Calculations on rock-salt CdTe (+1.5% (110) biaxial strain) with HSE06 yield a DOS within ~0.2 eV of EF of 0.315 states/eV per atom, an average electron speed at the Fermi level of 5.184 10⁵ m/s, a strain energy of 2.625 meV per atom and an average in-plane stress (tensile positive) of 1.218 GPa.